Simulation summary

With LDA, we obtain for WMn2Pt [P4/mmm] (+1.6% uniaxial strain along [110]) a magnetic moment per atom of 0.37 μB/atom.
With LDA, we obtain for monoclinic intermetallic Ir2CoNi [C2/m, #12] (under uniaxial strain of +0.75% in the [100] direction) a magnetic moment per atom of 0.52 μB/atom.
With PBEsol, we obtain for CoAuCu [P3m1] (+2% biaxial strain in the (11-20) plane) a magnetic moment per atom of 0.57 μB/atom.
With SCAN+rVV10, we obtain for Pr2Co3CuB4 [C222] a magnetic moment per atom of 0.46 μB/atom.
With vdW-DF2, we obtain for orthorhombic cobalt gallium germanide Co3Ga2Ge [Cmmm, #65] a magnetic moment per atom of 0.27 μB/atom.
With r2SCAN, we obtain for cubic titanium nitride Ti4N [Pm-3m, #221] (same cell size and shape as Zr4N) a magnetic moment per atom of 0.23 μB/atom.
With PBEsol+SOC, we obtain for cubic intermetallic MnPb [P2_13, #198] a magnetic moment per atom of 1.87 μB/atom.
With HSE06, we obtain for rhombohedral sodium molybdenum bromide Na2MoBr6 [R-3, #148] (under uniaxial strain of -3% in the [11-20] direction) a magnetic moment per atom of 0.22 μB/atom.
Calculations on cubic intermetallic MnFe2In [Fm-3m, #225] with PBEsol+SOC (remark: not the ground state) yield a magnetic moment per atom of 1.85 μB/atom.
Calculations on tetragonal gadolinium hafnium oxide Gd3HfO [P-4m2, #115] with HSE06 yield a magnetic moment per atom of 0.00 μB/atom.
Calculations on hexagonal intermetallic CuCo5 [P-62m, #189] with WC yield a magnetic moment per atom of 1.34 μB/atom.
With optB88-vdW, we obtain for tetragonal GaMn3 (under uniaxial strain of +1% in the [001] direction) a magnetic moment per atom of 0.45 μB/atom. As measured, unstrained GaMn3 (D022, I4/mmm) has a saturation moment per atom of 0.26 μB.
With PBEsol+SOC, we obtain for orthorhombic intermetallic TiRhCoNi [Pmmm, #47] a magnetic moment per atom of 0.33 μB/atom.
Calculations on tetragonal intermetallic AgLaCoAl2 [P4/mmm, #123] (same cell size and shape as MgLaCoAl2) with PBEsol yield a magnetic moment per atom of 0.00 μB/atom.
Calculations on tetragonal intermetallic Ti2AuAg3 [P4mm, #99] (same cell size and shape as Sc2AuAg3) with AM05 yield a magnetic moment per atom of 0.15 μB/atom.
Calculations on rhombohedral chromium nickel fluoride CrNiF6 [R-3, #148] with HSE06 yield a magnetic moment per atom of 0.00 μB/atom.
With PBEsol+SOC, we obtain for WVS3Se [P3m1] (+1% biaxial strain in the (0001) plane) a magnetic moment per atom of 0.12 μB/atom.
With r2SCAN+SOC, we obtain for cubic cesium strontium iron oxide Cs2SrFeO6 [Fm-3m, #225] (remark: not the ground state) a magnetic moment per atom of 0.00 μB/atom.
Calculations on hexagonal plutonium chloride PuCl3 [P6_3/m, #176] ((0001) in-plane biaxial strain of +4.5%, no out-of-plane cell relaxation) with PBEsol+SOC yield a magnetic moment per atom of 1.17 μB/atom.
Calculations on Cs2SrMnBr6 [P-3m1] with MGGAC yield a magnetic moment per atom of 0.50 μB/atom.
With r2SCAN, we obtain for trigonal zirconium vanadium oxide ZrV5O3 [P31m, #157] (same cell size and shape as ZrAg5O3) a magnetic moment per atom of 1.24 μB/atom.
With revTPSS, we obtain for tetragonal intermetallic MnRh2Al3 [P4/mmm, #123] a magnetic moment per atom of 0.39 μB/atom.
Calculations on cubic intermetallic HfFe5 [F-43m, #216] (under uniaxial strain of +2.4% in the [110] direction) with OFR2 yield a magnetic moment per atom of 1.86 μB/atom.
Calculations on cubic intermetallic VCu3 [Pm-3m, #221] with PBEsol yield a magnetic moment per atom of 0.74 μB/atom.